Computed values

Compound; Symmetry; System; Method; Remark; Result; experimental value
rhodium(III) oxide(II); -; (100) surface, 10.8 Å thick; HSE06; -; theoretical lowest direct band-gap energy E_dir 2.177 eV; bulk Rh2O3 (III, Pbca): band gap = 1.2 eV
Zr3Ti3Au2; Pmm2; neutral Au vacancy (site 2 of 2), 32-atom cell, from the pure elements; LDA; doubtful: it includes the strain energy of another functional's geometry; formation energy 4.5 eV; -
Si8 Ti3 W1; C222; In incorporated on the Si sublattice (InSi) (next to 9 Si, 4 Ti and 1 W), 1 in every 16 substituted; PBEsol; -; substitution energy 1.8 eV; -
As4 Ga1 In4 P1; Cm; (010) surface, 8.4 Å thick; HLE16; -; ionization potential 6.3 eV; -
Ca2 Si2 Sr1 Zn2; R-3m; -; MACE-MPA-0 (machine-learned potential); -; "stiffness matrix element C44 15.35 GPa; Voigt-Reuss-Hill Poisson ratio ν_VRH 0.232; longitudinal acoustic velocity (polycrystalline average) 4.690 km/s; transverse sound velocity v_t of the polycrystalline aggregate 2.769 km/s; θ_D from the mean sound velocity 305.8 K"; -
Pt2 W1; Cmcm; (001) surface, 9.0 Å thick; PBEsol; -; work function φ 5.4 eV; -
C5 Nb4 V1; C2/m; (110) surface, 11.8 Å thick; r2SCAN; -; work function φ 3.5 eV; -
AlB2 (aluminum diboride); P6/mmm; (11-20) surface, 4.5 Å thick; PBEsol; -; γ_surf 2.5 J/m²; -
As5 Ga4 In2 Sb1; Pm; neutral vacant As site (VAs) (site 2 of 5), 48-atom simulation cell, with respect to the elemental phases; HSE06; doubtful: it includes the strain energy of another functional's geometry; formation energy 3.1 eV; -
C3 N1 Y8; R-3m; neutral vacant Y site (VY) (next to 2 C and 1 N), supercell size: 24 atoms; r2SCAN+SOC; -; density of states within about 0.4 eV of the Fermi energy 0.671 states/eV per atom; -
ordered Sr3In0.5Al0.5; I4/mmm; -; PET-OMat-S (machine-learned potential); -; bulk elastic modulus 16 GPa; -
In3 Mg1 Pd4; I4/mmm; -; HISS; -; density of states within about 0.4 eV of the Fermi energy 0.261 states/eV per atom; -